Calculated properties

amorphous SiO2 surface with an OH density of 4.1 nm⁻², reaction HexSH → C6H13S* + H* (by S-H scission, opening one of the surface's Si-O bonds; HexSH = hexanethiol), 1.45 nm² cell; r2SCAN+rVV10 (remark: one patch of a glass that a learned potential made; the saddle covers only part of the step; the slab has a lower form); H-O distance at the transition state (a bond that the reaction forms): 1.20 Å; S-Si distance at the transition state (a bond that the reaction forms): 2.31 Å; S-H distance at the transition state (a bond that the reaction breaks): 1.64 Å; O-Si distance at the transition state (a bond that the reaction breaks): 1.85 Å; lower bound on the transition state's imaginary frequency: 953 cm-1
amorphous Al2O3 surface with an OH density of 7.2 nm⁻², reaction C5H9O2* + H2 → tBuCOOH + H* at a full inhibitor layer of pivalic acid (bound by tBuCOOH + OH* → C5H9O2* + H2O; 3.6 per nm²), 1.11 nm² cell; r2SCAN+rVV10 (remark: one patch of a glass that a learned potential made; the slab has a lower form); H-O distance at the transition state (a bond that the reaction forms): 1.29 Å; H-Al distance at the transition state (a bond that the reaction forms): 1.81 Å; H-H distance at the transition state (a bond that the reaction breaks): 0.94 Å; O-Al distance at the transition state (a bond that the reaction breaks): 1.93 Å; lower bound on the transition state's imaginary frequency: 411 cm-1; zero-point correction to the transition-state energy (relative to the separated reactants): 0.18 eV